β-Si3N4, pair made of a H interstitial defect and a H interstitial defect, charge -1, spin 1/2, about Cs symmetry, nucleus: N with 3 Si at 1.71 to 1.75 Å, 1.75 Å from the atom with the most spin, mean of 2 alike, the higher in isotropic coupling's size of 2 such | HSE06 hybrid DFT (remark: this charge is never the stable one) | net p spin on the atom (in its PAW sphere) 0.015 electrons
monoclinic HfO2 [P21/c], pair made of a C-for-O substitution and a N-for-O substitution, charge +2, spin 1/2, on the O site with 3 Hf at a mean 2.08 Å and the O site with 3 Hf at a mean 2.08 Å, about C1 symmetry, nucleus: O with 4 Hf at 2.11 to 2.32 Å, 3.52 Å from the atom with the most spin | HSE06 hybrid DFT | net p spin on the atom (in its PAW sphere) 0.007 electrons
alpha-quartz SiO2 [P3221], pair made of a B-for-Si substitution and a vacancy on the O sublattice, charge 0, spin 1/2, about C1 symmetry, nucleus: O with 2 Si at 1.61 to 1.62 Å, 1.62 Å from the atom with the most spin, the lower in isotropic coupling's size of 2 such | HSE06 hybrid DFT | net p spin on the atom (in its PAW sphere) 0.032 electrons